structurally distorted (100)-oriented cubic TaN with a bare surface, surface Ta atom (bonded to 5 N, and to Cl of the adsorbate; 0.6 Å below the adsorbate-free surface's top heavy atom; one of 3 alike) beside intact adsorbed SiHCl3, areal coverage of 0.65 per square nanometer
functional: RPBE ΔSCF on r2SCAN+rVV10 geometries
remark: its lab check passed, but had no case like this; the thin slab distorts; the surface is metastable, as it has a lower form; partly dissociated, with a bond stretched by over 18%; the slab is probably too thin, so it may be 0.4 eV off; its calibration, in a metal, may not carry over; at best metastable, as a reacted form is lower
Ta 4f7/2 BE (vs. E<sub>F</sub>, one-point calibration to experiment): 23.85 eV

pristine Ta(110), surface Ta atom (bonded to H and 10 Ta; level with the adsorbate-free surface's top heavy atom; one of 3 alike) beside reacted GeH4 (split into GeH (on Ta) and 3 × H (on Ta)), areal coverage of 0.81 per square nanometer
functional: PBEsol ΔSCF on r2SCAN+rVV10 geometries
remark: its lab check passed, but had no case like this; other products may be lower
Ta 4f7/2 BE (vs. E<sub>F</sub>, one-point calibration to experiment): 21.86 eV
ΔBE(Ta 4f7/2) vs. the substrate peak: 0.29 eV

β-Si<sub>3</sub>N<sub>4</sub>(0001) surface with 6.0 OH and 6.0 NH groups per nm², Ta atom (bonded to 5 Cl, and to O of the surface) of intact adsorbed TaCl5, areal coverage of 0.67 per square nanometer
functional: PBEsol ΔSCF on r2SCAN+rVV10 geometries
remark: its lab check passed, but had no case like this; the surface is metastable, as it has a lower form; its calibration, in a metal, may not carry over; a bond of the surface opens; less sure, as electrons probably drifted into a level that the hole pulls down; less sure for a transition metal in a compound
Ta 4f7/2 BE (vs. E<sub>vac</sub> of the adsorbate-free surface, one-point calibration to experiment): 31.66 eV

α-cristobalite SiO2(101) with 4.9 single silanols per nm², Ta atom (bonded to 5 O, and to O of the surface) of intact adsorbed Ta(OMe)5, coverage 0.61 per nm²
functional: r2SCAN ΔSCF on r2SCAN+rVV10 geometries
remark: its lab check passed, but had no case like this; its calibration, in a metal, may not carry over; less sure for a transition metal in a compound
Ta 4f7/2 BE (vs. E<sub>vac</sub> of the adsorbate-free surface, one-point calibration to experiment): 31.37 eV